First-principles data

When Cu6GaGe (copper gallium germanide) in P-6m2, no. 187 is calculated with r2SCAN, the shear modulus is 52 GPa and the Young's modulus E is 140 GPa.
When Ba2Mg2RuO2 (barium magnesium ruthenium oxide) in I4/mmm, no. 139 is calculated with r²SCAN+rVV10, the D_calc is 5.66 g/cc, the formation energy ΔE_cp relative to the most competing phases is 262 meV per atom, the atomisation energy per atom is 4.39 eV per atom and the DOS(E_F) is 0.12 per eV per atom.
We ran evGW0 on HgCdZn2Te4 in I-4 and found that its computed energy gap is 1.66 eV.
When Mg2Pd7CdB2 (magnesium palladium cadmium boride) in Cmmm, no. 65 is calculated with r2SCAN, the formation enthalpy is -0.47 eV per atom.
We ran r2SCAN on Na2CuP (sodium copper phosphide) in Cmcm, no. 63 and found that its net spin moment is 0.00 μB per atom.
We ran r²SCAN+rVV10 on GaAlGe5O13 in P-1, no. 2 and found that its D_calc is 5.99 g/cc, its formation energy ΔE_cp relative to the most competing phases is 22 meV per atom and its atomisation energy per atom is 5.30 eV per atom.
When Ca3HgO2(O2)2 (10-1) in C2, no. 5 is calculated with r2SCAN, the VBM depth below vacuum is 4.83 eV.
When LaPr3Ga4O12 in Pm is calculated with HSE06 (remark: 4f levels left out), the computed energy gap is 5.45 eV.